Calculated properties

Calculations on CsScCdF6 (space group P312) with SevenNet-0 (machine-learned potential) yield a Voigt–Reuss–Hill shear modulus of 9.92 GPa, an isotropic Young's modulus in the Voigt–Reuss–Hill (VRH) scheme of 26.36 GPa, a second-order elastic constant C11 of 53.41 GPa, a second-order elastic constant C12 of 32.45 GPa, a second-order elastic constant C13 of 15.38 GPa and a second-order elastic constant C33 of 25.18 GPa.